Simulation summary

Compound  Symmetry  Case  Theory  Result
CuPF6  Fm-3m  -  PBEsol  lowest q = 0 optical phonon frequency ν_opt (minus sign if imaginary) -59.28 1/cm; refractive index difference n_e − n_o 0.000
InBiO2  P6_3/mmc  -  SevenNet-0 (machine-learned potential)  lowest q = 0 optical phonon frequency ν_opt (minus sign if imaginary) 22.04 1/cm
HfTiAl2  P4/mmm  shear strain of +3% between the [001] and [110] directions  PET-MAD-S 1.6 (machine-learned potential)  lowest q = 0 optical phonon frequency ν_opt (minus sign if imaginary) 201.8 1/cm
K2Li2ThO4  C2/m  biaxial ε_∥ = -1.5%, (001) plane  r2SCAN  lowest q = 0 optical phonon frequency ν_opt (minus sign if imaginary) 86.48 1/cm; mean clamped-ion dielectric constant 3.061; orientationally averaged refractive index in the long-wavelength limit 1.750